At the r²SCAN level, an In atom (bonded to 5 O at 2.02 to 2.37 Å) in amorphous InGaZnO4 quenched at 270 K/ps (sample 8, generated by quenching, no defect introduced) (remark: such values missed their lab check, which had only other elements; a learned potential made the glass) shows a ¹¹⁵In C_Q of -159 MHz and an asymmetry parameter η of the electric field gradient tensor of 0.40.